First-principles data

Compound  Space group  System  Functional  Remark  Result
ZrPdGe  P2_1/m, no. 11  -  r²SCAN  -  density of states within about 0.4 eV of the Fermi level 0.325 states/eV per atom
Mg3Y3RhPd2  P31m, no. 157  -  GGA-PBEsol  -  density of states within about 0.4 eV of the Fermi level 0.705 states/eV per atom
Ta4Cr3C7  R3  F substituting for C (site 3 of 3), 14.3% F  r²SCAN  -  density of states within about 0.4 eV of the Fermi level 0.317 states/eV per atom; spin polarisation near the Fermi level 7.77 %; net spin moment of the cell 6.402 μB; largest spin moment on one atom 2.135 μB
RuIr2NiAl4  P4mm, no. 99  neutral Ir-site vacancy (VIr) (8-fold site), 32-atom cell  GGA-PBEsol  -  density of states within about 0.4 eV of the Fermi level 0.318 states/eV per atom
Sr3Ag8Sn  Cm, no. 8  -  r2SCAN+SOC  -  density of states within about 0.4 eV of the Fermi level 0.390 states/eV per atom
SrAu3Si2  P-1, no. 2  Al at the Si position (AlSi) (6-fold site), 1 in 8  GGA-PBEsol  -  density of states within about 0.4 eV of the Fermi level 0.366 states/eV per atom
Ca3Cu2O5  Immm, no. 71  -  r2SCAN+rVV10  -  density of states within about 0.4 eV of the Fermi level 0.186 states/eV per atom
Cr4SnSe8  F-43m, no. 216  neutral Sn on the Cr site (SnCr), 26-atom cell  HSE06  -  density of states within about 0.4 eV of the Fermi level 0.100 states/eV per atom; spin polarisation near the Fermi level -32.27 %; net spin moment of the cell 20.16 μB; largest spin moment on one atom 3.081 μB
RuCoNi2Al4  Pmm2  -  GGA-PBEsol  doubtful: the average over energy may be far from the value at the Fermi level itself, and can even change the other way  density of states within about 0.4 eV of the Fermi level 0.467 states/eV per atom
Sr8Pd5Au  I-4  K substituting for Sr (next to 1 Au and 2 Pd), 1 in 16  r2SCAN+SOC  -  density of states within about 0.4 eV of the Fermi level 0.436 states/eV per atom
BaScAs  P4/nmm, no. 129  Pb at the As position (PbAs), 1 in 8  TM  -  density of states within about 0.4 eV of the Fermi level 1.062 states/eV per atom
TaPd2  Immm, no. 71  As at the Pd position (AsPd), 1 in 18  GGA-PBEsol  -  density of states within about 0.4 eV of the Fermi level 0.535 states/eV per atom
Y6Ge2BiTe3  C2/m, no. 12  neutral Bi on the Te site (BiTe) (site 1 of 2), 36-atom cell  GGA-PBEsol  doubtful: it relaxed to a cell whose proportions differ from the given one's by over 8%  density of states within about 0.4 eV of the Fermi level 0.216 states/eV per atom
ZrAuInSn  Pmmm, no. 47  neutral Zr on the Sn site (ZrSn), 32-atom cell  HISS  -  density of states within about 0.4 eV of the Fermi level 0.361 states/eV per atom
ordered Ge1.5Si2.5C3  Cm, no. 8  neutral Si on the Ge site (SiGe) (next to 2 C), 42-atom cell  TPSS  -  density of states within about 0.4 eV of the Fermi level 0.119 states/eV per atom
SrLa5In4  P4/mmm, no. 123  Cd at the In position (CdIn) (site 2 of 2), 1 in 16  GGA-PBEsol  -  density of states within about 0.4 eV of the Fermi level 1.077 states/eV per atom